Simulation summary

According to RPBE//r²SCAN+rVV10, the etch step *RuO2Cl + *Cl → RuO2Cl2(g) (the Ru is an adatom, and takes Cl from the terrace) on Ru(0001) with a terrace Cl density of 1.0 per nm² (surface area of 1.01 nm² per cell) (remark: not checked against measurements; the initial surface has a lower form) has a reaction energy (to the separated products) of 3.95 eV. At the r²SCAN on PBEsol geometries level, amorphous Co20Si80 (a-Co20Si80) (prepared by the melt-quenching technique) (remark: not fully relaxed; a learned potential made the glass) shows a density of states at the Fermi level of 0.31 states/(eV atom). According to HSE, N on O's site in alpha-quartz GeO2 (space group P3121) (charge 0, spin 1/2, about C1 symmetry, nucleus: O with 2 Ge at 1.74 to 1.75 Å, 2.98 Å from the atom with the most spin) has an isotropic ¹⁷O hyperfine coupling a of -0.32 MHz, an axial ¹⁷O hyperfine coupling b (A∥ = a + 2b) of -3.29 MHz, a quadrupole coupling eQVzz/h of ¹⁷O of -7.59 MHz, a field-gradient asymmetry η of 0.60, a net spin on the atom (in its Voronoi cell) of 0.016 electrons and a net p spin on the atom (in its PAW sphere) of 0.015 electrons. At the ωB97M-V//ωB97X-D3(BJ) level, the gas-phase dissociation Ru(acac)⁻ → Ru + acac⁻ (acac: acetylacetonato) (remark: not checked against measurements; an atom's spin-orbit lowering may be too small) shows a dissociation energy at 0 K of 1.30 eV.